[r2SCAN meta-GGA] hexagonal Ho3Cu2Si4 (P-62m): formation energy = -0.8 eV atom⁻¹
[HSE06 hybrid DFT] monoclinic BiAs3O6 (Pc): formation energy = -1.2 eV atom⁻¹
[r2SCAN meta-GGA] orthorhombic Ca3AlAs3 (Pnma): formation energy = -1.3 eV atom⁻¹
[HSE06 hybrid DFT] monoclinic In2SiO5 (C2/c): formation energy = -2.1 eV atom⁻¹
[r2SCAN meta-GGA] ScHfFe3Al (P63mc): formation energy = -0.3 eV atom⁻¹
[r2SCAN meta-GGA] monoclinic K2CuH3 (P2_1/c): formation energy = -0.2 eV atom⁻¹
[r2SCAN meta-GGA] Ca2HfSiO6 (P21/c): formation energy = -3.4 eV atom⁻¹
[r2SCAN+rVV10] trigonal Sc2Al2Si11C11O6 (P3m1): formation energy = -1.3 eV atom⁻¹